First-principles data

rVV10 predicts that triclinic SeTe2 in P1, #1 has a lowest optical phonon at the zone centre (negative if imaginary) of 46.29 cm⁻¹. r2SCAN gives tetragonal Mo4Ta in I4/m, #87 ((001) in-plane biaxial strain of +1.2%) a lowest optical phonon at the zone centre (negative if imaginary) of 149.8 cm⁻¹. MEAM (force field) predicts that L12 Ni3Cr in Pm-3m, #221 (uniaxial strain ε = +1% along [001]) has a lowest optical phonon at the zone centre (negative if imaginary) of 187.6 cm⁻¹. PBEsol predicts that RbKPtH2 in R3m has a lowest optical phonon at the zone centre (negative if imaginary) of 73.64 cm⁻¹, a mean electronic relative permittivity of 3.379, a long-wavelength refractive index (mean over directions) of 1.838 and a birefringence (extraordinary less ordinary index) of -0.085.